DFT results

When a (211) slab of cubic Sc2AgGa intermetallic in Fm-3m is calculated with r²SCAN, the work function is 3.62 eV. We ran r²SCAN on orthorhombic molybdenum phosphide Mo2P(012) in Pnma and found that its work function is 4.36 eV. We ran r²SCAN on rhombohedral lanthanum tin telluride La2SnTe(10-14) in R-3m and found that its work function is 3.62 eV. When monoclinic lutetium zirconium nitride Lu4ZrN4(31-2) in C2/m is calculated with r²SCAN, the work function is 2.43 eV.